Computed values

Q: What does r2SCAN + SOC give for Ag$_{2}$BO$_{2}$F in Cmcm, no. 63?
A: The Seebeck coefficient at zero doping and T = 900 K is -498 uV/K.

Q: What does DFT (r2SCAN) give for KPrO2 in R-3m (remark: 4f levels left out)?
A: The energy above the ground-state hull is 0.0 meV/atom and the crystallographic density D$_{x}$ is 4.84 g cm⁻³.

Task: estimate the r2SCAN+rVV10 result for K$_{3}$GeSe$_{3}$ in C2/m, no. 12 (at a temperature of 300 K).
Answer: force from third-order IFCs as % of that from second-order IFCs at classical thermal displacements 24, four-phonon scattering as a percentage of all scattering of heat-carrying phonons 12 and percent of lattice heat conduction due to interband phonon tunneling 30

Task: estimate the r2SCAN and r2SCAN+rVV10 result for ZrTe$_{5}$ (zirconium pentatelluride) in Cm, no. 8.
Answer: highest linear electro-optical (Pockels) coefficient 18.2 pm/V, largest EO figure of merit n³r 1459 pm/V and largest n³r divided by the dielectric constant along the field 43.6 pm/V

Task: estimate the r2SCAN + SOC result for Sr$_{2}$BiAlS$_{5}$ (strontium bismuth aluminum sulfide) in Cmc2$_{1}$, no. 36.
Answer: ratio of electrical conductivity to relaxation time at 900 K without doping 6.8e-05 ×10¹⁸ per Ω m s

Task: estimate the HSE06 + SOC result for electrons in MoTe2 in P-6m2.
Answer: maximum PF/τ at 300 K 29 ×10¹⁰ W/(m K² s), maximum PF/τ at 600 K 64 ×10¹⁰ W/(m K² s) and maximum PF/τ at 900 K 86 ×10¹⁰ W/(m K² s)

Task: estimate the r2SCAN+rVV10 and r2SCAN result for InSb3Se6 in P21/m.
Answer: frequency ω of the strongest infrared-active mode 76 cm^-1, integrated intensity of the strongest infrared absorption band 622 km/mol, ΣI_IR 3226 km/mol and frequency of the highest polar LO mode 229 cm^-1

Q: What does r2SCAN and r2SCAN+rVV10 give for Ba$_{4}$PdP$_{2}$ (barium palladium phosphide) in I-42d, no. 122 (remark: signs depend on the cell's orientation)?
A: The ionic Pockels coefficient r63 is -0.70 pm/V and the ionic Pockels coefficient r41 is 0.59 pm/V.